First-principles data

Formula, Case, Functional, Remark, Isotropic ⁶⁹Ga hyperfine coupling a [MHz], Axial ⁶⁹Ga hyperfine coupling b (A∥ = a + 2b) [MHz]
hexagonal GaN, "Mn(Ga)–Vac(Ga) complex, charge 0, spin 5/2, about Cs symmetry, nucleus: Ga with 4 N at 1.93 to 1.95 Å, 3.16 Å from the atom with the most spin, mean of 2 alike", HSE, may be spin-contaminated; the isotropic part lacks core polarization, 28.2, 1.33